| Formula | Space group | Theory | Remark | B_0 [GPa] |
|---|---|---|---|---|
| Zr3NbAg2 | P4/mmm | MACE-MPA-0 (machine-learned potential) | - | 107 |
| tetragonal SnPd₂Rh | P4/mmm, #123 | MACE-MPA-0 (machine-learned potential) | - | 152 |
| cubic ZnCu₂Hf | Fm3̄m, #225 | PET-OMAD-S (machine-learned potential) | - | 133 |
| Ba2ZrTiN4 | P4mm | DFT (LDA) | - | 119 |
| tetragonal CoNb₄ | I4/m, #87 | PET-OMat-S (machine-learned potential) | - | 180 |
| tetragonal InPd₂Zn | P4/mmm, #123 | DFT (LDA) | - | 168 |
| orthorhombic AuBa₂ | Amm2, #38 | PET-OMat-S (machine-learned potential) | - | 18 |
| tetragonal ordered Au₂AgZn₀.₅Cd₀.₅ | I4/mmm, #139 | PET-MAD-S 1.6 (machine-learned potential) | - | 102 |
| tetragonal Cu₂Sr₄N | I4/mmm, #139 | DFT-PBEsol | - | 34 |
| orthorhombic PdTa₅ | Cmmm, #65 | DFT-PBEsol | - | 213 |
| tetragonal Cd₂AsI | I4̄2d, #122 | PBEsol+D3 | - | 45 |
| monoclinic ordered NaGaS₀.₅Se₁.₅ | C2, #5 | HISS | - | 35 |
| Ca4PBr5 | C2/m | DFT (r2SCAN) | - | 23 |
| orthorhombic MgCaSi | Pnma, #62 | DFT (r2SCAN) | - | 54 |
| orthorhombic AlSnInSc | Pmmm, #47 | PET-MAD-S 1.6 (machine-learned potential) | - | 70 |
| Rh2PtCu2Al3 | Cmm2 | DFT-PBEsol | - | 186 |
| trigonal SrLaKF₆ | P3, #143 | PET-MAD-S 1.6 (machine-learned potential) | doubtful | 70 |
| trigonal Sn₂Au₂LaBa | P3̄m1, #164 | DFT-PBEsol | - | 56 |
| tetragonal InCuNiPd | I4̄m2, #119 | DFT-PBEsol | - | 164 |
| hexagonal MgBaOS | P6₃mc, #186 | PBEsol+U | - | 58 |
| Pd3In2Ge | P6/mmm | DFT-PBEsol | - | 119 |
| rhombohedral In₂YRbF₆ | R3, #146 | DFT-PBEsol | - | 7 |
| BaCaPd4Zn4 | Cmmm | MACE-MPA-0 (machine-learned potential) | - | 60 |
| orthorhombic ordered Zn₀.₇₅Hg₀.₂₅S₀.₇₅Se₀.₂₅ | Amm2, #38 | Stillinger-Weber (force field) | - | 86 |